Simulation summary

Task: estimate the LDA result for wurtzite-structure Al$_{0.75}$Sc$_{0.25}$N containing 8.33 at.% zinc and 8.33 at.% titanium relative to total cations (zero external stress, random alloy modelled by one Al$_{28}$Sc$_{12}$Ti$_{4}$Zn$_{4}$N$_{48}$ SQS) (remark: the same calculation in r2SCAN+rVV10 missed its lab check).
Answer: optical permittivity perpendicular to c 5.76 and optical permittivity along c 6.20